Computed values

| Crystal | Case | Method | Remark | Result |
|---|---|---|---|---|
| α-cristobalite SiO2(101) with 4.9 single silanols per nm² | band of the Hf-O stretch of OH bonded to Hf (the highest in wavenumber of 3 such; one mode per cell) at the reacting site after the step O-HfCl(OH)2* + H2O → O-Hf(OH)3* + HCl (earlier: HfCl4 binds at O-H and loses Cl as HCl, then H2O replaces the grafted group's Cl with OH, releasing HCl (twice)), 1.6 nm² cell | DFT (PBEsol) | not checked against measurements; the product may have lower forms; less sure, as it couples to atoms that were held; rough, from few k-points | in-plane IR intensity per cell (x + y) 41 km/mol |
| Si(100)-(2×1)-H phase with all dimers doubly occupied as H–Si–Si–H | band of the rock of CH2 bonded to two C (mixed with the rock of CH3 bonded to C; one mode per cell) at the reacting site after the step Si-H* + Ru(EtCp)(dmpd) → Si-Ru(EtCp)* + Hdmpd (dmpd = 2,4-dimethylpentadienyl), supercell cross-section 1.2 nm² | r2SCAN+rVV10 | not checked against measurements; the product may have lower forms | infrared band strength per cell for out-of-plane polarisation 0.6 km/mol |
| NH2/NH-terminated amorphous Si3N4 (4.3 NH2/nm², 4.3 NH/nm²) | band of the antisymmetric Si-N stretch of N bonded to Hf and three Si (the lower in wavenumber of 2 such; one mode per cell) at the reacting site after the step N-H* + HfCl4 → N-HfCl3* + HCl, supercell cross-section 1.2 nm² | r2SCAN+rVV10 | not checked against measurements; one small patch, and a learned potential made the glass; the product may have lower forms | infrared band strength per cell for out-of-plane polarisation 8.4 km/mol |